1. In$_{11}$MgBa in C2/m: r2SCAN+rVV10 shear elastic modulus 8 GPa, Young modulus 24 GPa
2. (3 1 0) Ni$_{4}$Ti$_{4}$Ge$_{7}$ surface in I4/mmm, nonmagnetic calculation: r2SCAN E$_{surf}$ 1.60 J/m^2
3. Zr4Ga2S in Pbam: r2SCAN D$_{calc}$ 6.13 g/cc, energy above the convex hull of competing phases 233 meV atom⁻¹, crystal binding energy relative to isolated atoms 5.24 eV/atom, D(E$_{F}$) 0.78 per eV per atom
4. RhCuAl2 in Fm-3m, (110) surface, slab: large: r2SCAN oxygen adsorption energy calculated with the r²SCAN functional -0.948 eV
5. MnNi5P in P4/mmm, (001) surface: r2SCAN work function 5.26 eV
6. Bi$_{3}$SbS$_{6}$ in P2$_{1}$/m: HSE06 formation enthalpy -0.31 eV/atom
7. KHoTe2 in R-3m: HSE06 (remark: 4f levels left out) theoretical direct band gap 3.03 eV, theoretical band gap with SOC 1.62 eV
8. CaBi2 in Cmcm, (021) surface: r2SCAN+rVV10 E$_{surf}$ 0.59 J/m^2
9. B2 YIn in Pm-3m, (211) surface: r2SCAN work function 3.28 eV
10. NbFeSb in F-43m, (110) surface, no spin: r2SCAN+rVV10 E$_{surf}$ 2.40 J/m^2
11. (1 1 $\bar{1}$) SnTi$_{7}$O$_{16}$ surface in P1: r2SCAN E$_{surf}$ 1.11 J/m^2
12. ScZnGa2 in P4/mmm: r2SCAN shear elastic modulus 66 GPa, Young modulus 160 GPa